We ran G0W0+BSE on hexagonal lithium peroxide (under biaxial strain of -3% in the (10-10) plane) and found that its binding energy of the first direct exciton is 2.552 eV and its n(589 nm) with excitonic effects is 1.617.